Calculated properties

vdW-DF3-opt2 run on Sc₂Zn in I4/mmm finished: volume = 20 Å³ per atom
DFT-r2SCAN run on Y₂SnTe in R3̄m finished: volume = 30 Å³ per atom
DFT-r2SCAN run on Ta₄GaSi in P4/mcc finished: volume = 16 Å³ per atom
DFT-r2SCAN run on MnPdAs in P6̄2m finished: volume = 16 Å³ per atom
DFT-r2SCAN run on Sc5Tc in C2/m finished: volume = 23 Å³ per atom
DFT-r2SCAN run on Cu2GeTe2Se in Imm2 finished: volume = 25 Å³ per atom
r²SCAN+rVV10 run on orthorhombic magnesium silicon nitride in Pna2₁ finished: volume = 11 Å³ per atom
DFT-r2SCAN run on La₅Ge₅Si₂ in Cmcm finished: volume = 25 Å³ per atom